Calculated properties

crystal & system & method & remark & result \\
\hline
Cp2Ni/N2O thermal ALD process for Ni on a Ni(111) surface & doses: 10 Pa for 2 s then 100 Pa for 10 s, with 5 s purges & a mean-field microkinetic model on optB88-vdW//rev-vdW-DF2 (worse than guessing on published processes) & this model missed its lab check; the model has no sink for the precursor's carbon, so any that stays limits growth & onset temperature of the ALD window in a scan from 50 to 400 °C 300 °C \\
thermal ALD of Ni2Si on Ni-terminated δ-Ni2Si(100) (axes b < a < c) from NiCp2, then Si2Cl6, then H2 & doses: 10 Pa for 2 s then 100 Pa for 10 s then 100 Pa for 10 s, with 5 s purges & a mean-field microkinetic model on r2SCAN+rVV10//rev-vdW-DF2 (worse than guessing on published processes) & this model missed its lab check; the model has no sink for the precursor's carbon, so any that stays limits growth & onset temperature of the ALD window in a scan from 50 to 400 °C 150 °C \\
thermal ALD of tungsten films on W(110) from W(C6H6)2, with N2O as the second reactant & doses: 10 Pa for 2 s then 100 Pa for 10 s, with 5 s purges & a mean-field microkinetic model on optB88-vdW//rev-vdW-DF2 (worse than guessing on published processes) & this model missed its lab check; the model has no sink for the precursor's carbon, so any that stays limits growth; saturation is unsure, as dense layers rebuild the surface & onset temperature of the ALD window in a scan from 50 to 400 °C 375 °C \\
thermal ALD of Co on Co(0001) from Co(iPr-amd)2, then O2, then CH3OH & doses: 10 Pa for 2 s then 100 Pa for 10 s then 100 Pa for 10 s, with 5 s purges, iPr-amd: N,N'-diisopropylacetamidinate & a mean-field microkinetic model on rev-vdW-DF2 (worse than guessing on published processes) & this model missed its lab check; may miss an oxide, with no Hubbard U; the precursor already loosens a ligand as it lands; the model has no sink for the precursor's carbon, so any that stays limits growth; saturation is unsure, as dense layers rebuild the surface; rests on which adsorbates are assumed to crowd each other; the precursor may go on decomposing, so the real window may end far lower; the film may be impure & onset temperature of the ALD window in a scan from 50 to 400 °C 325 °C \\
thermal ALD of ZrSi2 on Si-terminated ZrSi2(021) (axes c < a < b) from ZrI4, then SiH4, then H2 & doses: 10 Pa for 2 s then 100 Pa for 10 s then 100 Pa for 10 s, with 5 s purges & a mean-field microkinetic model on optB88-vdW//rev-vdW-DF2 (worse than guessing on published processes) & this model missed its lab check; some by-products' volatility is assumed & onset temperature of the ALD window in a scan from 50 to 400 °C 300 °C; atomic layer deposition window, upper temperature (scanned 50–400 °C) 400 °C \\
thermal ALD of Ir on Ir(100) from Ir(CH2CHCHCH2)Cp, then N2H4 & doses: 10 Pa for 2 s then 100 Pa for 10 s, with 5 s purges & a mean-field microkinetic model on rev-vdW-DF2 (worse than guessing on published processes) & this model missed its lab check; the model has no sink for the precursor's carbon, so any that stays limits growth; rests on which adsorbates are assumed to crowd each other; the precursor may go on decomposing, so the real window may end far lower; the film may be impure & onset temperature of the ALD window in a scan from 50 to 400 °C 325 °C \\
thermal ALD of Rh on Rh(111) from Rh(Me-amd)(CO)2, then (CH3)2NNH2 & doses: 10 Pa for 2 s then 100 Pa for 10 s, with 5 s purges, Me-amd: N,N'-dimethylacetamidinate & a mean-field microkinetic model on RPBE//rev-vdW-DF2 (worse than guessing on published processes) & this model missed its lab check; the model has no sink for the precursor's carbon, so any that stays limits growth; the window has gaps; near this end, growth that counts as self-limited may still rise with the dose & onset temperature of the ALD window in a scan from 50 to 400 °C 225 °C \\
CoSi2-on-CoSi2(110) thermal ALD (Co/Si-terminated starting surface, Co2(CO)8 pulse, then SiH4 pulse, then H2 pulse) & doses: 10 Pa for 2 s then 100 Pa for 10 s then 100 Pa for 10 s, with 5 s purges & a mean-field microkinetic model on RPBE//rev-vdW-DF2 (worse than guessing on published processes) & this model missed its lab check; growth from the precursor alone may be false; the model has no sink for the precursor's carbon, so any that stays limits growth; a dose's limit may be the assumed depth at some temperatures & onset temperature of the ALD window in a scan from 50 to 400 °C 125 °C \\
thermal atomic layer deposition of Cu on Cu(111) using [Cu(Me-amd)]2 followed by B2H6 & doses: 10 Pa for 2 s then 100 Pa for 10 s, with 5 s purges, Me-amd: N,N'-dimethylacetamidinate & a mean-field microkinetic model on rev-vdW-DF2 (worse than guessing on published processes) & this model missed its lab check; the precursor already loosens a ligand as it lands; the model has no sink for the precursor's carbon, so any that stays limits growth; the film may be impure & onset temperature of the ALD window in a scan from 50 to 400 °C 50 °C \\
thermal ALD of MoSi2 on Mo/Si-terminated tetragonal MoSi2(110) from MoCl4, then SiH3Cl & doses: 10 Pa for 2 s then 100 Pa for 10 s, with 5 s purges & a mean-field microkinetic model on optB88-vdW//rev-vdW-DF2 (worse than guessing on published processes) & this model missed its lab check; some by-products' volatility is assumed; a dose's limit may be the assumed depth at some temperatures & onset temperature of the ALD window in a scan from 50 to 400 °C 225 °C; atomic layer deposition window, upper temperature (scanned 50–400 °C) 400 °C \\